Simulation summary

According to HSE06 (partly with r²SCAN force constants) + T-matrix and Boltzmann transport, Pt on C's site in 4H-SiC (P63mc) (4H polytype, quasi-cubic (k) C site, neutral, 1e20 defects/cm³, averaged over directions) (remark: the same calculation in r2SCAN missed its lab check; from a small supercell, whose images affect the defect strongly) has a lattice thermal conductivity κ_L at 200 K of 150 W/mK, a lattice thermal conductivity κ_L at 400 K of 96.9 W/mK and a lattice thermal conductivity κ_L at 600 K of 74.8 W/mK.
According to HSE06 (partly with r²SCAN force constants) + T-matrix and Boltzmann transport, C incorporated on the Al sublattice in AlN (neutral, off-center C, 1 unpaired electron, defect concentration 1×10²⁰ cm⁻³, directionally averaged) (remark: the same calculation in r2SCAN missed its lab check; leaves out scattering by the defect's spin or reorientation) has a lattice thermal conductivity κ_L at 200 K of 316 W/mK, a lattice thermal conductivity κ_L at 400 K of 144 W/mK and a lattice thermal conductivity κ_L at 600 K of 96.6 W/mK.
According to PBEsol (partly with r²SCAN force constants) + T-matrix and Boltzmann transport, Mn on a lattice site in cubic diamond (C) (1 × 10^20 defects per cm^3, each with charge +1 and 2 unpaired electrons, no phonon scattering by free carriers) (remark: the same calculation in r2SCAN missed its lab check on dopants that give free carriers; leaves out scattering by the defect's spin or reorientation; from a small supercell, whose images affect the defect strongly) has a lattice thermal conductivity κ_L at 200 K of 930 W/mK, a lattice thermal conductivity κ_L at 400 K of 497 W/mK and a lattice thermal conductivity κ_L at 600 K of 424 W/mK.